First-principles data

With DFT (r2SCAN), we obtain for tetragonal Al6CaPd (space group P4/mmm, no. 123) a bulk modulus of 81 GPa.
With DFT (r2SCAN), we obtain for BeMoN2 (space group R3m) a bulk modulus of 291 GPa.
With DFT (r2SCAN), we obtain for WNi6Sb (space group P21/m) a bulk modulus of 214 GPa.
With r2SCAN+rVV10, we obtain for Tl6Cd2Br3Cl7 (space group Pm) a bulk modulus of 25 GPa.